Simulation summary

amorphous HfO₂ network, reaction Hf-O + CH3OH → Hf-OCH3 + H-O of one molecule with one Hf-O bond, at one 2.12 Å bond picked as typical, with the attacked Hf bonded to 6 O, and the leaving O to 4 Hf at angles of 89°, 102° and 137° to the bond, in the product
functional: r2SCAN+rVV10
remark: a learned potential made the glass; other bonds change too; the molecule falls apart with no barrier
distance from the attacked Hf to the leaving O: 3.54 Å
distance from the attacked Hf to the molecule's O: 2.05 Å
distance from the molecule's O to the transferred H: 1.88 Å
distance from the leaving O to the transferred H: 0.97 Å